DFT results

arsenic dioxide in #136 by rVV10 (remark: doubtful: it includes the strain energy of another functional's geometry) → ΔE_f -1.01 eV/atom [observed: As2O4 (phase not stated): formation enthalpy -189.7 kcal/mol (298 K)]
SrAsFeCrO6 in R3 by PBE → ΔE_f -1.79 eV/atom
SnSi4C5 in I-4m2 by PBE (remark: doubtful: it includes the strain energy of another functional's geometry) → ΔE_f 0.03 eV/atom
Mg6CdZnSe8 in #12 by SCAN (remark: doubtful: it includes the strain energy of another functional's geometry) → ΔE_f -1.18 eV/atom
Hg5Se2Te3 in #119 by PBEsol → ΔE_f -0.15 eV/atom
AgCu3Co2Sn2 in Amm2 by MACE-MPA-0 (machine-learned potential) → ΔE_f 0.12 eV/atom
Pd2NI in P42 by optB88-vdW (remark: doubtful: it includes the strain energy of another functional's geometry) → ΔE_f 0.36 eV/atom
WSnS4 in #164 by rev-vdW-DF2 → ΔE_f -0.43 eV/atom
Mg2Zn5S6Se in #160 by PBE → ΔE_f -0.94 eV/atom
TaTiCN in #160 by PET-OMat-S (machine-learned potential) → ΔE_f -1.13 eV/atom
Pb3Zr2SnO9 in P4mm by PBE (remark: doubtful: it includes the strain energy of another functional's geometry) → ΔE_f -2.02 eV/atom
Na2Au2TeSe in P4mm by LDA → ΔE_f -0.41 eV/atom
Sm2ZnVO6 in #123 by PBEsol → ΔE_f -2.58 eV/atom
NbSiCSn in #160 by PET-OMat-S (machine-learned potential) (remark: doubtful: it includes the strain energy of another functional's geometry) → ΔE_f 0.51 eV/atom
normal spinel magnesium gallium oxide by MACE-MPA-0 (machine-learned potential) → ΔE_f -2.29 eV/atom
Au3In in Fm-3m by LDA (remark: doubtful: it includes the strain energy of another functional's geometry) → ΔE_f -0.10 eV/atom